Calculated properties

At the WC level, the (001) surface of ZnSn4 in Ccce (9.8 Å film) (remark: doubtful: it includes the strain energy of another functional's geometry) shows a surface energy of 0.62 J/m². At the r2SCAN+rVV10 level, a (101̄1) slab of Co₂AgSn₄ in R3̄m, #166 (film 3.6 angstroms in thickness) (remark: doubtful: it includes the strain energy of another functional's geometry) shows a surface energy of 1.07 J/m². At the DFT (PBEsol) level, a (100) slab of Cd₂OSe in Cmc2₁, #36 (film 9.3 angstroms in thickness) shows a surface energy of 0.52 J/m². According to hybrid DFT (HSE06), a (0001) slab of TiGe₂ in P6₂22, #180 (film 11.3 angstroms in thickness) (remark: doubtful: it includes the strain energy of another functional's geometry) has a surface energy of 1.73 J/m². According to DFT (r2SCAN), the (100) surface of SrIrBN in P4/nmm (16.9 Å film) has a surface energy of 1.63 J/m². According to vdW-DF3-opt1, a (110) slab of Y₂TeSe in P4mm, #99 (film 5.8 angstroms in thickness) (remark: doubtful: it includes the strain energy of another functional's geometry) has a surface energy of 0.48 J/m². According to MACE-MPA-0 (machine-learned potential), the (11-20) surface of Na2LiCoH6 in P-3m1 (5.0 Å film) has a surface energy of 0.42 J/m². According to hybrid DFT (HSE06), a (110) slab of Mg₄Ag₅Zn in P4/mmm, #123 (film 6.9 angstroms in thickness) (remark: doubtful: it includes the strain energy of another functional's geometry) has a surface energy of 0.86 J/m². At the r2SCAN+SOC level, a (100) slab of Sr₂Pd₂Ag in P4/mbm, #127 (film 18.5 angstroms in thickness) (remark: doubtful: it includes the strain energy of another functional's geometry) shows a surface energy of 0.77 J/m². At the DFT (PBEsol) level, a (101̄0) slab of BaNi₂Ge in P6₃/mmc, #194 (film 10.7 angstroms in thickness) shows a surface energy of 1.34 J/m². At the HSE12 level, a (001) slab of CoI₂O₆ in P2₁, #4 (film 9.3 angstroms in thickness) (remark: doubtful: it includes the strain energy of another functional's geometry) shows a surface energy of 0.47 J/m². At the hybrid DFT (HSE06) level, a (110) slab of CaSc₄Ga₅ in P4/mmm, #123 (film 7.1 angstroms in thickness) (remark: doubtful: it includes the strain energy of another functional's geometry) shows a surface energy of 1.06 J/m². According to r2SCAN+rVV10, a (101) slab of IrIn₂ in I4/mcm, #140 (film 4.3 angstroms in thickness) has a surface energy of 1.12 J/m². At the DFT (r2SCAN) level, a (001) slab of Sr₃SeTe₂ in Immm, #71 (film 13.8 angstroms in thickness) shows a surface energy of 0.61 J/m². At the mBEEF level, a (110) slab of VMo in Fd3̄m, #227 (film 10.8 angstroms in thickness) (remark: doubtful: it includes the strain energy of another functional's geometry) shows a surface energy of 2.82 J/m². According to DFT (PBEsol), a (110) slab of GdP in Fm3̄m, #225 (film 10.0 angstroms in thickness) has a surface energy of 1.58 J/m².